Simulation summary

At the r2SCAN+rVV10 with HSE06 band edges level, a Sb-for-Te substitution in NaPrTe$_2$ (Fd$\bar{3}$m) (growth conditions most conducive to defect formation) (remark: further charges may be stable) shows an E$_f$(q = +3, E$_F$ = E$_{VBM}$) of 1.09 eV, an E$_f$(q = +2, E$_F$ = E$_{VBM}$) of 1.07 eV, an E$_f$(q = +1, E$_F$ = E$_{VBM}$) of 1.19 eV, an E$_f$(q = 0, E$_F$ = E$_{VBM}$) of 1.26 eV and an E$_f$(q = -1, E$_F$ = E$_{VBM}$) of 1.93 eV.